When trigonal indium scandium aluminum nitride InScAl2N4 in P3m1 (+2% biaxial strain in (10-10), no Poisson relaxation) is calculated with rVV10, the CBM effective mass is 0.25 m_e.